{"compound": "Ba2TiO3H", "space_group": "No. 71", "method": "DFT-HSE06", "B0 [GPa]": 94}
{"compound": "MgYAg2", "space_group": "P63/mmc", "method": "MACE-MPA-0 (machine-learned potential)", "B0 [GPa]": 64}
{"compound": "Sc4IrCu3", "space_group": "No. 123", "method": "vdW-DF2", "B0 [GPa]": 89}
{"compound": "Nb3MoC4", "space_group": "No. 139", "system": "on the lattice of Zr3MoC4", "method": "PET-MAD-S 1.6 (machine-learned potential)", "B0 [GPa]": 216}
{"compound": "HfPdAgAl", "space_group": "F-43m", "method": "DFT-HSE06", "B0 [GPa]": 146}
{"compound": "Hf5TeS3", "space_group": "No. 8", "method": "PET-MAD-S 1.6 (machine-learned potential)", "B0 [GPa]": 93}
{"compound": "full-Heusler TiFe2Ge", "method": "PET-OMat-S (machine-learned potential)", "B0 [GPa]": 206}
{"compound": "Rb4NaI5", "space_group": "No. 71", "method": "PET-OMat-S+D3(BJ) (machine-learned potential)", "B0 [GPa]": 12}
{"compound": "Cs2YBiS4", "space_group": "No. 10", "method": "DFT-r2SCAN", "B0 [GPa]": 43}
{"compound": "Pd6CoAl2", "space_group": "No. 69", "method": "DFT-r2SCAN", "remark": "not the ground state", "B0 [GPa]": 172}
{"compound": "In5P2BiSb2", "space_group": "R3m", "method": "SevenNet-0 (machine-learned potential)", "B0 [GPa]": 37}
{"compound": "Zn2In2GaGe", "space_group": "P-1", "system": "P-1 order with 67% unlike pairs", "method": "DFT-PBEsol", "B0 [GPa]": 60}